Simulation summary

Formula	Case	Functional	Remark	Result
AlH(N(CH3)2)2 adsorbed on Al-terminated RuAl(100)	-	RPBE//rev-vdW-DF2	the same calculation in rev-vdW-DF2 missed its lab check	surface binding energy of the adsorbate, E_b (negative if bound) -1.96 eV; E_form using solid Al and CH4, NH3 and H2 gases as references 2.60 eV
Co(CO)3(NO) adsorbed on bare Si(100), with buckled dimers (p(2×2))	coverage 0.85 per nm², intact	rev-vdW-DF2//r²SCAN+rVV10	the same calculation in r2SCAN+rVV10 missed its lab check	adsorption energy, negative when adsorption is favourable -2.19 eV
Si2Cl6 adsorbed on the Si-precovered (2.6 nm⁻²), Ni/Si-terminated (111) surface of NiSi	slab cell with a surface area of 1.16 nm²	optB88-vdW//rev-vdW-DF2	the same calculation in rev-vdW-DF2 missed its lab check on clean surfaces	surface binding energy of the adsorbate, E_b (negative if bound) -0.70 eV; shift in adsorption energy vs. the clean surface (positive if weaker) 0.00 eV
Si2H6 adsorbed on 4H-SiC(0001), with one OH on each top Si atom	coverage 1.02 per nm², intact	HSE06-D3//r²SCAN+rVV10	not checked against measurements; an idealized termination	adsorption energy, negative when adsorption is favourable -0.35 eV